Computed values

Calculations on orthorhombic Fe2OSe [Cmmm, orthorhombic] (+1% biaxial strain parallel to (001)) with optB86b-vdW+U yield a magnetic moment of 0.00 μB per atom. Calculations on W2Mo2GeSi7 [P4mm] (+2.4% biaxial strain in the (001) plane) with r2SCAN yield a density of states within about 0.4 eV of the Fermi level of 0.097 states/eV per atom, an energy relative to the unstrained cell of 23.05 meV/atom and a mean in-plane stress, positive in tension of 10.93 GPa. Calculations on rhombohedral Ag5NI2 [R-3m, rhombohedral] with PET-OMat-S (machine-learned potential) (remark: without LO-TO splitting) yield a highest zone-center phonon of 423 cm⁻¹. With SCAN, we obtain for monoclinic NiPdSi2 [P21/m, monoclinic] (at the lattice parameters of PtPdSi2) a theoretical band gap of 0.00 eV. With PET-MAD-S 1.6+D3(BJ) (machine-learned potential), we obtain for rhombohedral BaTiO3 [R3m] (+3% biaxial strain in the (0001) plane, other dimensions held) an energy relative to the unstrained cell of 21.08 meV/atom and a mean in-plane stress, positive in tension of 8.057 GPa. With r2SCAN, we obtain for Co3Au [Pm-3m] a density of states within about 0.2 eV of the Fermi level of 0.707 states/eV per atom, a mean Fermi velocity of 3.819 10⁵ m/s, a spin polarisation near the Fermi level of -64.74 % and a largest spin moment on one atom of 1.939 μB. Calculations on tetragonal CuZnO2 [P-4m2, tetragonal] with PBE yield a magnetic moment of 0.22 μB per atom. With r2SCAN, we obtain for monoclinic Ge5Se4Te [C2/m, monoclinic] (under 0.5 GPa pressure) a volume of 22.9 Å³ per atom. With PBEsol, we obtain for trigonal Cd8S5Se3 [P3m1, trigonal] a formation energy of -0.61 eV per atom. With r2SCAN, we obtain for orthorhombic SrPbPBr [Pmm2, orthorhombic] (remark: doubtful) an electron effective mass of 0.67 electron masses. Calculations on Mg2AsI [R3m] (+3% uniaxial strain along [11-20], other dimensions held) with GW (G0W0 from PBEsol) yield a theoretical smallest direct gap of 1.465 eV. With PBE, we obtain for orthorhombic NdOCl [Cmme, orthorhombic] a magnetic moment of 0.00 μB per atom.